DFT results

Q: What does rev-vdW-DF2//r²SCAN+rVV10 give for the reaction O-H* + Ru(tmm)(CO)3 → O-Ru(CO)3(tmm·H)* (Ru(tmm)(CO)3 = tricarbonyl(trimethylenemethane)ruthenium) at a full inhibitor layer of butyltrihydroxysilane (bound by Si(nBu)(OH)3 + H* → SiC4H11O2* + H2O; 2.8 per nm²) on a-SiO2 with an OH site density of 4.1 sites/nm² (surface cell area 1.45 nm²) (remark: not checked against measurements; one patch of a glass that a learned potential made; the slab has a lower form)?
A: The reaction energy before product desorption, relative to the separated reactants is 0.01 eV.

Task: estimate the r²SCAN+rVV10 result for the band of the Si-H stretch of SiH bonded to three Si (one mode per cell) at the reacting site after the step SnH4(g) → SnH3* + H* (at the two atoms of one dimer (bare Si and bare Si)) on clean Si(001)-2×1 (2.4 nm² cell) (remark: not checked against measurements; this method's intensities are noisy on Si and Ge, and weak ones by twofold or more; the product may have lower forms).
Answer: IR band intensity per simulation cell (electric field along the surface normal) 11 km/mol

Q: What does DFT-r2SCAN give for In on Ta's site in amorphous Ru50Ta50 (mean over sites) (remark: not checked against measurements; a learned potential made the glass; only 2 sites gave a value)?
A: The substitutional formation energy referenced to bulk In and bulk Ta is 0.72 eV.

Q: What does ωB97M-V/SMD//B3LYP-D4 with no outer waters give for [Zn(C4H4O6)(OH)(H2O)3]- in aqueous media (distorted trigonal bipyramidal, singlet, ligand bound by 1 carboxyl O, protonated at alcohol O ×2; ligand, in any protonation state: L-tartrate)?
A: The Wiberg bond order of the Zn–O(carboxyl) bond is 0.14, the Zn–OH Wiberg bond index is 0.26, the lowest Zn–H2O bond order (Wiberg) is 0.08 and the largest Wiberg index between zinc and any aqua ligand is 0.12.

Task: estimate the r²SCAN ΔSCF on r²SCAN+rVV10 geometries result for an N atom (bonded to 2 C and Hf) of intact adsorbed Hf(NMe2)4 on InGaZnO4 (amorphous, 6.9 surface OH per nm²) (θ = 0.86 nm⁻²) (remark: its lab check passed, but had no case like this; one small patch, and a learned potential made the glass; the surface is metastable, as it has a lower form).
Answer: EB(N 1s) (adsorbate-free surface E_vac = 0, calibrated to one experimental line) 402.33 eV

Task: estimate the DFT-r2SCAN result for Fe in solid solution in TiSi2 (titanium disilicide) (Fddd) (Δμi ≤ 0 and vacancy E_f ≥ 0 as the only bounds on the rich limits, no limits from other compounds) (remark: this method missed its lab check; this route is in doubt).
Answer: equilibrium Ea for Ti-vacancy-assisted diffusion from the ground-state site, Ti-rich 9.02 eV and equilibrium activation energy for diffusion by the Ti vacancy mechanism, relative to its most stable site (Si-rich limit) 6.09 eV

Q: What does r²SCAN+rVV10 give for ZrO2 with the monoclinic P21/c structure, Gd acceptors on 6.25% of the cation sublattice, O-site vacancies (1.56%) providing charge compensation (epitaxial constraint: polar phase (001), biaxial strain +1%, orientation of lowest energy for this phase, 1 SQS, Zr30Gd2O63)?
A: The V/N_cation is 35.72 Å3 and the average in-plane normal stress, (σ1 + σ2)/2, tension positive is 2.5 GPa.

Task: estimate the r²SCAN+rVV10 result for wurtzite AlN with 33.3% Gd on the cation sublattice ((0001) epitaxial film, +1% biaxial strain, alloy modeled by one Al32Gd16N48 SQS) (remark: not checked against measurements).
Answer: clamped static relative permittivity perpendicular to the c axis 10.97 and static dielectric tensor component ε33 at fixed strain 14.35

Task: estimate the LC-ωPBE-D3(BJ)/SMD//B3LYP-D4 result for the wet-etch step in which water, with the help of H3PO4(aq), cleaves the B-O bond of B(OH)2-OSi(OH)3 (model cluster for borosilicate glass) (3 additional explicit H₂O, etchant at 1 mol L⁻¹, alternative pathway (associative) rather than the lowest found) (remark: this method missed its lab check).
Answer: Gibbs free energy of activation ΔG‡ at 25 °C for the greatest climb from the reactants or any previously reached minimum 52.5 kJ/mol

Q: What does LAK give for Ta (Im-3m) (r2SCAN structure)?
A: The average Fermi velocity is 6.84 ×10⁵ m/s.

Q: What does DFT-r2SCAN give for an added fluorine atom in amorphous Mo2C (one cell, ground-state site, nearby Mo at 2.11, 2.12, 2.19 and 2.26 Å) (remark: a learned potential made the glass)?
A: The vibrational frequency ν_min of F (lowest of 3 modes, fixed host) is 267 1/cm, the ν2 of F (fixed host, ν1 ≤ ν2 ≤ ν3) is 430 1/cm and the fluorine vibrational wavenumber in the fixed host (highest of three modes) is 467 1/cm.

Task: estimate the ωB97M-V/SMD//B3LYP-D4 result for the reaction of H3PO4 with Hf(OH)3–OHf(OH)3 (model compound for HfO2) that cleaves the Hf–O linkage in aqueous solution (3 additional explicit waters, etchant concentration 1 mol/L, via initial coordination of the entering group to the metal) (remark: this method missed its lab check; includes the metal's uptake of water; the metal may hold too few waters; forms with a further bridge, which can be much lower, were left out).
Answer: free energy of the pre-reaction complex with respect to the isolated reactants at 25 °C -99.1 kJ/mol, relative Gibbs energy of TS1 (Hf-O formation, 25 °C, separated reactants taken as zero) -68.9 kJ/mol, Gibbs free energy of the intermediate (bond intact, new non-water ligand on the metal) relative to the separated reactants at 25 °C -125.2 kJ/mol, Gibbs free energy of TS2 (Hf–O bond cleavage) relative to the separated reactants at 25 °C -76.1 kJ/mol and free energy of the product complex with respect to the isolated reactants at 25 °C -77.5 kJ/mol

Task: estimate the optB88-vdW//r²SCAN+rVV10 result for the reaction Hf(NEtMe)4 → HfC12H32N4(H)* (in which the surface's O-H bond parts, with what it took from the surface in brackets; Hf(NEtMe)4 = tetrakis(ethylmethylamido)hafnium) at a full inhibitor layer of aniline (bound by aniline + OH* → C6H6N* + H2O; 4.2 per nm²) on a-HfO2 with an OH site density of 6.7 sites/nm² (surface cell area 1.19 nm²) (remark: not checked against measurements; a product has no bond to the surface, and might desorb; a surface atom is drawn up, over an unknown barrier; one patch of a glass that a learned potential made).
Answer: reaction energy before product desorption, relative to the separated reactants 0.45 eV

Task: estimate the r²SCAN+rVV10 result for a 5-layer stack of WSe2 in AbA BaB CbC BcB CbC stacking (stacking written from the bottom layer up, anion sites capitalized).
Answer: lattice constant (fixed at the monolayer value) 3.303 Å

Q: What does harmonic transition-state theory on RPBE//rev-vdW-DF2 give for the reaction Ti(Cp)* → Ti* + (Cp)* on Al-terminated Al3Ti(110)?
A: The log10 of the rate constant of the forward reaction in s⁻¹ at 200 °C is -13.6, the log10 of the rate constant of the forward reaction in s⁻¹ at 300 °C is -9.0, the log10 of the rate constant of the forward reaction in s⁻¹ at 400 °C is -5.7 and the log10(k_rev/s⁻¹) at 300 °C, per site at unit coverages is 9.0.

Q: What does r²SCAN+rVV10//rev-vdW-DF2 give for the reaction SiCl2OCH(CH2N(CH3)2)(CH3)* → dmap* + SiCl2* on Ni/Si-terminated NiSi(010) (axes b < a < c) (dmap: 1-dimethylamino-2-propoxide) (remark: not checked against measurements; the surface itself rearranges)?
A: The reaction energy at infinite separation of the adsorbed species is -0.43 eV.

Q: What does r²SCAN+rVV10 give for polar o-ZrO2 with 9.38% of the cations replaced by Ni and 4.69% of the O sites left vacant as compensation (zero stress, one Zr29Ni3O61 special quasirandom structure (SQS))?
A: The average Bader charge of Ni is 1.30 e, the average Bader charge of Zr is 2.68 e and the average Bader charge of O is -1.34 e.

Q: What does r²SCAN+rVV10 give for the reaction O-H* + MoO2Cl2 → O-MoO2Cl* + HCl at a full inhibitor layer of (diethylamino)trimethylsilane (bound by SiMe3(NEt2) + H* → SiC3H9* + C4H11N; 2.7 per nm²), less one molecule per cell, on a-Al2O3 with an OH site density of 7.2 sites/nm² (surface cell area 1.11 nm²) (remark: not checked against measurements; one patch of a glass that a learned potential made; the slab has a lower form)?
A: The TS energy relative to separated reactants is -0.07 eV, the energy barrier with respect to the adsorbed state is 1.18 eV, the reaction energy before product desorption, relative to the separated reactants is -0.63 eV and the reaction energy between isolated reactants and isolated products is -0.24 eV.

Q: What does r²SCAN on r²SCAN+rVV10 geometries give for a surface Rh atom (bonded to 9 Rh, and to Cl of the adsorbate; level with the adsorbate-free surface's top heavy atom; one of 6 alike) beside reacted SOCl2 (split into OS (on Rh) and 2 × Cl (on Rh)) on adsorbate-free Rh (111) facet (θ = 1.01 nm⁻²) (remark: other products may be lower)?
A: The Rh Bader charge (ground state) is 0.09 e, the q_Bader(Rh) with the core hole (hole charge included) is -0.04 e and the CLS_max − CLS_min for Rh 3d5/2 over like atoms (initial state) is 0.11 eV.

Q: What does PBEsol on rescaled r²SCAN geometries give for a free-standing [100] nanowire (d = 0.48 nm) of RhAl (rhodium aluminide) (Pm-3m) (modeled as a periodic Al2Rh2 cell of 4 atoms) (remark: not checked against measurements)?
A: The formation energy per atom relative to the parent bulk crystal at 0 K is 1.823 eV per atom and the excess energy normalized by the nominal surface area at 0 K is 2.64 J m⁻².

Q: What does HSE06 ΔSCF on r²SCAN+rVV10 geometries give for a Ti atom (in C6H18N3Ti; bonded to 3 N, and to N of the surface) of the adsorbed product of the step N-H* + Ti(NMe2)4 → N-Ti(NMe2)3* + HNMe2 on (0001) face of beta-Si3N4 bearing 6.0 NH2 and 6.0 NH species per square nanometre (θ = 0.67 nm⁻²) (remark: its lab check passed, but had no case like this; its calibration, in a metal, may not carry over; the product may have lower forms; less sure, as electrons probably drifted into a level that the hole pulls down; less sure for a transition metal in a compound)?
A: The EB(Ti 2p3/2) (adsorbate-free surface E_vac = 0, calibrated to one experimental line) is 460.01 eV.

Task: estimate the DFT-r2SCAN result for an additional Zn atom in organosilicate glass (SiCOH) with a 25% fraction of CH2 bridging groups (charge state 0, averaged over the lowest-energy site in each cell) (remark: the glass is a bond-switching model).
Answer: Bader charge of Zn 0.86 e and total magnetic moment 0 μ_B

Task: estimate the rev-vdW-DF2 result for the band of the antisymmetric Hf-Cl stretch of Cl bonded to Hf (2 modes per cell) at the reacting site after the step Si-H* + HfCl4 → Si-HfCl3* + HCl on hydrogen-terminated Si0.5Ge0.5(100) (2×1 reconstruction, one hydrogen atom at each end of every dimer) (1.2 nm² surface cell) (remark: one random arrangement of the alloy; the product may have lower forms).
Answer: average length of the stretching bonds 2.314 Å

Task: estimate the harmonic transition-state theory on RPBE//rev-vdW-DF2 result for the reaction SiHBr3* → SiHBr2* + Br* on Si-terminated tetragonal WSi2(112).
Answer: log10(k_rev/s⁻¹) at 300 °C, per site at unit coverages -4.8 and log₁₀ of the surface reaction probability per collision from the gas phase at 300 °C -11.2

Task: estimate the r²SCAN+rVV10//rev-vdW-DF2 result for CH3CH(CH2)CH3* → CH3C(CH2)CH3* + H* on Al/Sc-terminated Al3Sc(111) (remark: the same calculation in rev-vdW-DF2 missed its lab check).
Answer: Ea from the adsorbed reactant 0.73 eV

Task: estimate the ωB97X-D3(BJ) result for the post-reactive complex in the gas-phase abstraction reaction of H atoms with TiCl3 to give TiCl2 and HCl (2S+1 = 3).
Answer: S_rel (298 K, 1 bar, separated reactants as zero) -77.5 J/(mol K), Hirshfeld group charge Q of the atoms originating from the first reactant -0.14 e and sum of atomic spin populations over the first reactant 2.00

Q: What does r²SCAN with spin–orbit coupling + Boltzmann transport give for NiAs-type IrSn (remark: the same calculation in r2SCAN missed its lab check)?
A: The phonon-limited electrical resistivity along a at 295 K is 9.87 μΩ-cm, the ρph along the c axis at 295 K is 22.1 μΩ-cm and the average electrical resistivity over crystal directions at 295 K, phonon scattering only is 12.1 μΩ-cm.

Q: What does DFT-PBEsol give for the band of the C-H stretch of CH bonded to three C (4 modes per cell) at the reacting site before the step C-H* + SiMe3(NMe2) → C-SiMe3* + HNMe2 on diamond(111) with each topmost C atom bonded to one H atom (0.9 nm² surface cell)?
A: The average length of the stretching bonds is 1.116 Å.

Task: estimate the r²SCAN-D4//ωB97X-D3(BJ) result for the homogeneous gas-phase ligand-transfer reaction [Ni(allyl)(Cp)] + SiH2Cl2 → [NiH(Cp)] + SiHCl2CH2CHCH2 (remark: not checked against measurements; the saddle lies below the separated products).
Answer: TS enthalpy relative to isolated reactants (triplet surface, T = 298 K) 84.1 kJ/mol

Q: What does rev-vdW-DF2 give for the reaction MoO2(acac)2(g) + 3 H2O(g) → Mo(s) + 1/2 C2H4(g) + 9 HCHO(g) (acac: acetylacetonate) (remark: this method missed its lab check, putting depositions too far uphill)?
A: The ΔE_elec of reaction is 11.94 eV, the ΔG at 200 °C with each gas at 1 bar is 6.81 eV, the ΔG at 300 °C with each gas at 1 bar is 5.90 eV and the ΔG at 400 °C with each gas at 1 bar is 5.01 eV.

Q: What does PBEsol + Boltzmann transport with a constant relaxation time give for MoNiP2 (P63/mmc) (r2SCAN-relaxed structure) (remark: the same calculation in r2SCAN missed its lab check on Hall coefficients for a constant mean free path; the mean Hall coefficient's sign depends on the scattering that is assumed)?
A: The low-field ordinary Hall constant at 295 K for a field applied along the a direction (positive if hole-like) is 3.50 ×10⁻¹⁰ m³/C, the low-field ordinary Hall coeff. (295 K, B ∥ c, n-type negative) is -6.57 ×10⁻¹⁰ m³/C and the orientation-averaged normal Hall coefficient at 295 K (low field, negative for n-type conduction) is 0.145 ×10⁻¹⁰ m³/C.

Task: estimate the DFT-HSE06 result for polar orthorhombic (Pca2_1) ZrO2, Al on 12.5% of cation sites, Ti on 6.25% of cation sites, compensating O vacancies on 3.12% of O sites (zero stress, one Zr26Al4Ti2O62 special quasirandom structure (SQS)) (remark: not checked against measurements; the polar phase is strongly distorted).
Answer: theoretical bandgap (counting any defect levels) 4.7 eV